DFT results

Crystal	Space group	Case	Theory	Surface energy [J/m2]
GaAlN2	P3m1, No. 156	(11-20) slab, film 7.9 angstroms in thickness	PET-OMAD-S (machine-learned potential)	2.08